Computed values

Al2O3 in Pbcn, neutral Al vacancy, 40-atom cell, O-rich by PBE+D3 (remark: doubtful: it includes the strain energy of another functional's geometry) -> formation energy 3.80 eV
N7Nb2Ti5 in C2/m, neutral Ti vacancy defect (VTi) (site 1 of 3), relative to the pure elements, supercell of 42 atoms by r²SCAN (remark: doubtful: it includes the strain energy of another functional's geometry) -> formation energy 2.43 eV
SiO2 in P1, neutral H interstitial, 24-atom cell, Si-rich by GGA-PBEsol -> formation energy 2.30 eV
MoS2Se2Ta in P-6m2, neutral Se antisite on the Mo site (SeMo), relative to the pure elements, supercell of 24 atoms by GGA-PBE (remark: doubtful: it includes the strain energy of another functional's geometry) -> formation energy 5.03 eV
InAlO3 in C2/m, neutral Al-on-In antisite, 30-atom cell, from the pure elements by SevenNet-0 (machine-learned potential) -> formation energy -2.99 eV
ordered NaCl0.5Br0.5 in R-3m, neutral Na vacancy defect (VNa), relative to the pure elements, supercell of 28 atoms by r2SCAN+rVV10 -> formation energy 4.92 eV
2H-AlCuO2, neutral Cu antisite on the Al site (CuAl), relative to the pure elements, supercell of 32 atoms by MACE-MPA-0 (machine-learned potential) -> formation energy 6.42 eV
ordered Sn0.25Ge0.375Si0.375 in P1, neutral Si vacancy defect (VSi) (site 3 of 3), relative to the pure elements, supercell of 32 atoms by GGA-PBEsol (remark: doubtful: it includes the strain energy of another functional's geometry) -> formation energy 2.09 eV
ordered Ge2.5Si0.5N4 in I-4, neutral Ge vacancy defect (VGe) (site 1 of 2), relative to the pure elements, supercell of 28 atoms by PET-OMat-S (machine-learned potential) -> formation energy 7.64 eV
Al5As6In in P1, neutral As vacancy defect (VAs) (site 2 of 6), relative to the pure elements, supercell of 24 atoms by PBE+D3 (remark: doubtful: it includes the strain energy of another functional's geometry) -> formation energy 2.50 eV
AsBeGeP in Pm, neutral Ge interstitial (Ge_i), relative to the pure elements, supercell of 32 atoms by GGA-PBE -> formation energy 2.94 eV
Sb2Se2Te in R3m, neutral Te vacancy defect (VTe), +2% biaxial (0001) strain, 35-atom supercell, elemental reference states by PBE+D3(BJ) (remark: doubtful) -> formation energy 1.62 eV